{"compound": "GaInBa2O5", "space_group": "Imma, No. 74", "system": "In monovacancy (VIn)", "method": "HSE06", "trap level Et − Ev (-/0) [eV]": 0.85, "trap depth Ec − Et (-/0) [eV]": 2.06, "trap level Et − Ev (3-/-) [eV]": 0.92, "trap depth Ec − Et (3-/-) [eV]": 1.99}